Calculated properties

## Zn2WO4 (C2/c, No. 15)
HSE06 results
unit-cell edge length a: 7.995 Å
unit-cell edge length b: 10.99 Å
cell length c: 4.805 Å
calculated density: 6.573 g cm⁻³
average distance from each atom to its closest neighbor: 1.878 Å
conventional-cell β: 115.1 deg

## YAgSe2 (P-421m)
r²SCAN results
Debye temperature from elastic wave velocities: 248.1 K

## Y2ZrO2 (I4/mmm, No. 139), on the lattice of La2ZrO2
r²SCAN results
DOS within ~0.2 eV of E_F: 0.921 states/eV per atom

## BaBi2Al2O7 (R32, No. 155)
PBEsol results
formation energy from the elements: -2.30 eV per atom

## AuZn2Ga (P4/mmm, No. 123)
AM05 results
DOS within ~0.2 eV of E_F: 0.279 states/eV per atom
average v_F: 9.912 10⁵ m/s

## Hf4TiPt3 (Cmmm, No. 65)
r²SCAN results
DOS within ~0.2 eV of E_F: 1.213 states/eV per atom

## L12 YTl3, on the lattice of UTl3
r2SCAN-L results
DOS within ~0.4 eV of E_F: 0.507 states/eV per atom

## ordered BCl1.5I1.5 (P-6, No. 174), at 1.5 GPa
HSE06+D3 results
calculated lowest direct band-gap energy E_dir: 3.599 eV